First-principles data

Ti2MoGe2 (space group No. 127) / PET-OMAD-S (machine-learned potential) / average volume per atom: 15.2 A^3/atom
FeC4O4 (space group No. 72) / rev-vdW-DF2 / average volume per atom: 14.0 A^3/atom
InB6As7 (space group R3) / DFT-PBEsol / static dielectric constant κ: 11.9
AuSnSb (space group F-43m) / vdW-DF-cx / bulk modulus B: 70 GPa